Calculated properties

transition state of the gas-phase protolysis Ir(acac)(cod) + HI → Ir(cod)I + Hacac, singlet path; Hacac: acetylacetone (enol), acac: acetylacetonate, cod: 1,5-cyclooctadiene by ωB97X-D3(BJ) → length of the forming H–O bond 1.20 Å, BO_Mayer(H–O) of the forming bond 0.41
the transition state of the gas-phase reaction CoCp(CO) + SiF(OH)(OSiH3)2 → CoH(OSiF(OSiH3)2)Cp(CO), singlet path; second reactant: a molecular model of a silanol beside a fluoride; surface modeled: silica by ωB97X-D3(BJ) → H···O separation in the bond undergoing cleavage 1.37 Å, H-O Mayer bond order (breaking bond) 0.27, length of the forming Co–H bond 1.48 Å, BO_Mayer(Co–H) of the forming bond 0.61, length of the forming Co–O bond 1.94 Å, BO_Mayer(Co–O) of the forming bond 0.52
transition state of the gas-phase reaction Mo(MeCp)(CO)(NO) + Si(OH)2(OSiH3)2 → MoH(OSi(OH)(OSiH3)2)(MeCp)(CO)(NO), singlet path; second reactant: a molecular model of a geminal silanol; surface modeled: silica by ωB97X-D3(BJ) → H···O separation in the bond undergoing cleavage 1.39 Å, H-O Mayer bond order (breaking bond) 0.27, length of the forming Mo–H bond 1.74 Å, BO_Mayer(Mo–H) of the forming bond 0.47, length of the forming Mo–O bond 2.14 Å, BO_Mayer(Mo–O) of the forming bond 0.43
gas-phase reaction H2O + cyclo[OSiH2OSiH2] → HOSiH2OSiH2OH, second reactant: a molecular model of a siloxane ring of two Si; surface modeled: silica by ωB97X-D3(BJ) → separation in the product of the hydrogen and oxygen atoms whose bond was cleaved 3.76 Å, Mayer bond order of the broken H-O bond in the product 0.00, r(H–O) for the bond formed in the product 0.96 Å, product Mayer bond order for the newly created H–O bond 0.94, r(Si–O) for the bond formed in the product 1.64 Å, product Mayer bond order for the newly created Si–O bond 1.21
transition state of the gas-phase reaction Ru(C6H6) + Si(OH)4 → RuH(OSi(OH)3)(C6H6), singlet path; second reactant: a molecular model of a silanol, in a model with no Si-H; surface modeled: silica by ωB97X-D3(BJ) (remark: another of the model's groups binds in the highest saddle, which may lie too low) → H···O separation in the bond undergoing cleavage 1.20 Å, H-O Mayer bond order (breaking bond) 0.46, length of the forming Ru–H bond 1.71 Å, BO_Mayer(Ru–H) of the forming bond 0.50, length of the forming Ru–O bond 2.23 Å, BO_Mayer(Ru–O) of the forming bond 0.30
saddle point on the gas-phase reaction path from Si(CH<sub>3</sub>)<sub>3</sub>(OCH<sub>3</sub>) + Si(NH<sub>2</sub>)<sub>4</sub> to Si(CH<sub>3</sub>)<sub>3</sub>(NHSi(NH<sub>2</sub>)<sub>3</sub>) + CH<sub>3</sub>OH, singlet path; second reactant: a molecular model of an amino group; surface modeled: silicon nitride by ωB97X-D3(BJ) → length of the forming H–O bond 1.46 Å, BO_Mayer(H–O) of the forming bond 0.26
transition state of the gas-phase protolysis Ir(acac)(CO)2 + HI → IrI(CO)2 + Hacac, singlet path; Hacac: acetylacetone (enol), acac: acetylacetonate by ωB97X-D3(BJ) → length of the forming H–O bond 1.09 Å, BO_Mayer(H–O) of the forming bond 0.59
Ta((CH<sub>3</sub>)<sub>3</sub>CN)(N(CH<sub>3</sub>)<sub>2</sub>)3 + H<sub>2</sub>O → Ta((CH<sub>3</sub>)<sub>3</sub>CNH)(N(CH<sub>3</sub>)<sub>2</sub>)3(OH) addition channel in the gas phase by ωB97X-D3(BJ) → separation in the product of the hydrogen and oxygen atoms whose bond was cleaved 3.67 Å, Mayer bond order of the broken H-O bond in the product 0.00, r(Ta–O) for the bond formed in the product 1.99 Å, product Mayer bond order for the newly created Ta–O bond 1.07, r(H–N) for the bond formed in the product 1.01 Å, product Mayer bond order for the newly created H–N bond 0.91
TS for the gas-phase reaction of Si(OCH<sub>3</sub>)<sub>3</sub>(CH<sub>2</sub>CH<sub>2</sub>CH<sub>3</sub>) with HOSiH<sub>2</sub>OSiH<sub>2</sub>OH to give Si(OCH<sub>3</sub>)<sub>2</sub>(CH<sub>2</sub>CH<sub>2</sub>CH<sub>3</sub>)(OSiH<sub>2</sub>OSiH<sub>2</sub>OH) and CH<sub>3</sub>OH, singlet path; second reactant: a molecular model of a pair of neighbouring silanols; surface modeled: silica by ωB97X-D3(BJ) → length of the forming H–O bond 1.13 Å, BO_Mayer(H–O) of the forming bond 0.57
saddle point on the gas-phase reaction path from Si(CH<sub>3</sub>)<sub>3</sub>(OCH<sub>3</sub>) + Si(NH<sub>2</sub>)(OSiH<sub>3</sub>)<sub>3</sub> to Si(CH<sub>3</sub>)<sub>3</sub>(NHSi(OSiH<sub>3</sub>)<sub>3</sub>) + CH<sub>3</sub>OH, singlet path; second reactant: a molecular model of an amino group on oxide; surface modeled: silicon oxynitride by ωB97X-D3(BJ) → length of the forming H–O bond 2.04 Å, BO_Mayer(H–O) of the forming bond 0.05
the reactant complex of the gas-phase reaction CH3CH2OH + Si(OH)(OSiH3)3 → H2O + Si(OSiH3)3(OCH2CH3), singlet; second reactant: a molecular model of a lone silanol; surface modeled: silica by ωB97X-D3(BJ) → d(H–O) for the bond broken by the reaction 0.97 Å, MBO of the H–O bond that breaks in the reaction 0.96, d(Si–O) for the bond broken by the reaction 1.62 Å, MBO of the Si–O bond that breaks in the reaction 1.34, d(H–O) for the bond formed by the reaction 3.14 Å, MBO of the H–O bond that forms in the reaction 0.00
the transition state of the gas-phase reaction Mo(cyclo[CH2CHCHCHCHCHCH])(CO)2 + SiH3OH → MoH(cyclo[CH2CHCHCHCHCHCH])(OSiH3)(CO)2, singlet path; second reactant: a molecular model of a lone silanol, in its smallest model; surface modeled: silica by ωB97X-D3(BJ) → H···O separation in the bond undergoing cleavage 1.44 Å, H-O Mayer bond order (breaking bond) 0.22, length of the forming Mo–H bond 1.69 Å, BO_Mayer(Mo–H) of the forming bond 0.56, length of the forming Mo–O bond 2.18 Å, BO_Mayer(Mo–O) of the forming bond 0.43
TS for the gas-phase reaction of H<sub>2</sub>O with cyclo[CH<sub>2</sub>SiH<sub>2</sub>CH<sub>2</sub>SiH<sub>2</sub>] to give CH<sub>3</sub>SiH<sub>2</sub>CH<sub>2</sub>SiH<sub>2</sub>OH, singlet path; second reactant: a molecular model of a carbosilane ring of two Si; surface modeled: a low-k organosilicate by ωB97X-D3(BJ) → H···O separation in the bond undergoing cleavage 1.07 Å, H-O Mayer bond order (breaking bond) 0.67, Si···C separation in the bond undergoing cleavage 2.24 Å, Si-C Mayer bond order (breaking bond) 0.64, length of the forming H–C bond 1.64 Å, BO_Mayer(H–C) of the forming bond 0.26
the reactant complex of the gas-phase addition Mo((CH3)3CN)2(N(CH3)2)2 + H2O → Mo((CH3)3CNH)((CH3)3CN)(N(CH3)2)2(OH), singlet by ωB97X-D3(BJ) → d(H–O) for the bond broken by the reaction 0.98 Å, MBO of the H–O bond that breaks in the reaction 0.95, d(Mo–O) for the bond formed by the reaction 3.70 Å, MBO of the Mo–O bond that forms in the reaction 0.08, d(H–N) for the bond formed by the reaction 3.10 Å, MBO of the H–N bond that forms in the reaction 0.00
gas-phase reaction Ru(C6H6) + Si(OH)(NH2)3 → RuH(OSi(NH2)3)(C6H6), second reactant: a molecular model of a silanol on nitride; surface modeled: silicon nitride by ωB97X-D3(BJ) → separation between the H and O atoms of the second reactant's reacting bond 0.96 Å, Mayer bond order in reactant 2 of the H–O bond involved in the reaction 0.94
transition state of the gas-phase protolysis Pt(acac)2 + HI → Pt(acac)I + Hacac, singlet path; Hacac: acetylacetone (enol), acac: acetylacetonate by ωB97X-D3(BJ) → length of the forming H–O bond 1.01 Å, BO_Mayer(H–O) of the forming bond 0.78